According to HSE06 + spin-orbit coupling, a Ge/Si₀.₁₈₇₅Ge₀.₇₅Sn₀.₀₆₂₅ heterostructure on a (001) Si₀.₀₃Ge₀.₉₇ substrate has an electron barrier from the first layer into the second layer of 0.0369 eV, a hole barrier from the first layer into the second layer of 0.0619 eV, a calculated band gap of the first layer of 0.715 eV and a calculated band gap of the second layer of 0.813 eV.